Calculated properties

reaction of adsorbed EtCp with adsorbed O to form cyclo[C(CHCH3)CHCHCHCH]* and OH* on the Mo(110) surface | rev-vdW-DF2 (remark: not checked against measurements) | energy of reaction with all species adsorbed separately: 0.46 eV
Al(N(CH3)2)F(ad) dissociation to Al(N(CH3)2)(ad) + F(ad) over NiAl(110) (Al/Ni termination) | optB88-vdW//rev-vdW-DF2 (remark: this method puts whole depositions too far uphill) | energy of reaction with all species adsorbed separately: 1.15 eV
stepped (000-1) surface of 4H-SiC (bilayer step height), all other surface sites capped by H, reaction F* + H* → HF(g) (recombinative desorption) at two neighbouring atoms of a step's edge (Si-F and Si-H), 2.62 nm² supercell | HSE06-D3(BJ)//r2SCAN+rVV10 (remark: not checked against measurements; a structure isn't fully relaxed; its electronic state is in doubt) | energy of reaction to the separated products: 4.62 eV
H-passivated AlN(0001), reaction GaCl3(g) + H* → GaCl2* + HCl(g) (exchange with a surface group; the molecule's Cl atom bonds to the surface group's H atom, and the rest of the molecule stays on the surface) at a surface Al atom, three-quarters of the surface atoms H-terminated, A = 1.00 nm² per cell | r2SCAN+rVV10 (remark: not checked against measurements; other bonds change too) | E_rxn (separated products vs. separated reactants): -1.55 eV | reaction energy excluding product desorption (separated reactants to adsorbed products): -1.87 eV | desorption energy of the gas-phase product: 0.32 eV
reaction Ir(EtCp)* + O* → Ir* + cyclo[C(CH2CH3)(O)CHCHCHCH]* on Ir(111) | optB88-vdW//rev-vdW-DF2 (remark: this method puts whole depositions too far uphill) | energy of reaction with all species adsorbed separately: 1.16 eV
surface reaction CH3C(C)C(C)CH_ads → CH2C(C)C(C)CH_ads + H_ads on single-crystal Ru(10-11) | rev-vdW-DF2 (remark: not checked against measurements) | energy of reaction with all species adsorbed separately: -0.25 eV
a-SiO2 (4.1 OH/nm²), reaction O-H* + HfI4 → O-HfI3* + HI at a full inhibitor layer of acetic acid (bound by AcOH + OH* → C2H3O2* + H2O; 3.4 per nm²), less one molecule per cell,, surface cell area 1.45 nm² | rev-vdW-DF2//r2SCAN+rVV10 (remark: not checked against measurements; one patch of a glass that a learned potential made; the slab has a lower form) | reaction energy to the adsorbed products, relative to the separated reactants: -0.96 eV
cyclo[CH2CH2CH2CH2CH]* → cyclo[CH2CH2CH2CHCH]* + H* on W(110) | rev-vdW-DF2 (remark: not checked against measurements) | energy of reaction with all species adsorbed separately: -0.72 eV
reaction Mo(N(CH3)2)(NH2)* → Mo(N(CH3)2)(NH)* + H* on Mo/N-terminated β-Mo2N(001) | RPBE//rev-vdW-DF2 (remark: this method puts whole depositions too far uphill) | energy of reaction with all species adsorbed separately: 0.03 eV
reaction Rh(cod)* + O* → Rh(cyclo[CH2CH2CHCHCH2CHCHCH])* + OH* on Rh(211), cod: 1,5-cyclooctadiene | optB88-vdW//rev-vdW-DF2 (remark: this method puts whole depositions too far uphill) | energy of reaction with all species adsorbed separately: -0.24 eV
reaction SiCH3* → CH3* + Si* on Si-terminated tetragonal MoSi2(112) | RPBE//rev-vdW-DF2 (remark: not checked against measurements; the surface itself rearranges) | energy of reaction with all species adsorbed separately: -0.43 eV
hydroxylated m-ZrO2(-111), bridging OH coverage 4.5 nm⁻², reaction O-H* + RuCpEt(CO)2 → O-Ru(C5H5)(CO)2* + C2H6 (RuCpEt(CO)2 = dicarbonyl(cyclopentadienyl)(ethyl)ruthenium), surface cell area 1.33 nm² | HSE06-D3(BJ)//r2SCAN+rVV10 (remark: not checked against measurements) | reaction energy to the adsorbed products, relative to the separated reactants: -1.27 eV | reaction energy including product desorption, relative to the separated reactants: -0.92 eV | E_des of the gaseous product: 0.35 eV